DFT results

amorphous Co65Ta35, melt-quenched, begun with parallel moments, atoms at rest; LDA + Kubo-Greenwood on PBEsol geometries (remark: the same calculation in PBEsol missed its lab check on glasses; from only two cells; a learned potential made the glass); residual resistivity of one spin channel alone (spin parallel to the starting moments): 290 μΩ cm; residual resistivity of one spin channel alone (spin antiparallel to the starting moments): 290 μΩ cm
tetragonal MoSi2 (space group #139), Mo randomly substituted for Si, 5.8 per 100 lattice sites, or 9% of the Si sites, begun with parallel moments, atoms at rest, averaged over directions; r²SCAN + Kubo-Greenwood on PBEsol geometries (remark: the true value may be far higher, owing to localization; the host has few or slow carriers, so it may be off severalfold; run without spin, though such a defect may be magnetic; this functional tends to overestimate metals' moments; relaxed without spin); residual resistivity of one spin channel alone (spin parallel to the starting moments): 870 μΩ cm; residual resistivity of one spin channel alone (spin antiparallel to the starting moments): 870 μΩ cm